Formula; Symmetry; System; Method; Result
TaSnSe2; P63/mmc; -; hybrid DFT (HSE06); atomic volume 23.3 Å3/atom
orthorhombic Ga₂Te₃ (gallium telluride); Fddd, orthorhombic; in the unit cell of Sc₂Te₃; DFT (r2SCAN); density of states within about 0.4 eV of the Fermi energy 0.343 states/eV per atom
orthorhombic PdPt₂AgO₆ (palladium platinum silver oxide); Cmmm, orthorhombic; +2.4% (001) biaxial strain; PET-MAD-S 1.6 (machine-learned potential); atomic volume 11.9 Å3/atom
L12 ScIr3; Pm-3m; -; DFT (r2SCAN); atomic volume 15.0 Å3/atom
Ga4AlB3P8; Pmm2; -; DFT (r2SCAN); calculated VBM–CBM gap 0.65 eV
rhombohedral Al₂Ga₃P₄As; R3m, rhombohedral; -; DFT (r2SCAN); m_h* (harmonic average over directions) 0.265 mₑ
tetragonal intermetallic LuGa₂Al₂; I4/mmm, tetragonal; -; r2SCAN+D3(BJ); density of states within about 0.2 eV of the Fermi energy 0.374 states/eV per atom
tetragonal intermetallic MnNbZn₆; P4/mmm, tetragonal; -; HSE12s; net magnetic moment μ 0.43 μB/atom